First-principles data

amorphous In-Ga-Zn oxide (In:Ga:Zn = 1:4:1), O atom (bonded to 1 In, 1 Ga and 1 Zn at 1.80 to 2.20 Å), defect-free, quenched sample 6; HSE06 on r2SCAN geometries (remark: such values missed their lab check; a learned potential made the glass); C_Q(¹⁷O): -4.11 MHz
amorphous GaZnO_x (Ga/Zn = 1/1), O atom (bonded to 2 Ga and 1 Zn; 3.59 Å from the defect) at an O vacancy (charge +2; the missing O was bonded to 1 Ga and 3 Zn; nearest metals Ga at 2.2 Å, Zn at 2.7 Å, Zn at 2.8 Å, Zn at 2.8 Å and Zn at 3.1 Å); r²SCAN (remark: such values missed their lab check; a learned potential made the glass; includes a lasting rearrangement of the glass); C_Q(¹⁷O): 5.30 MHz; EFG tensor asymmetry: 0.63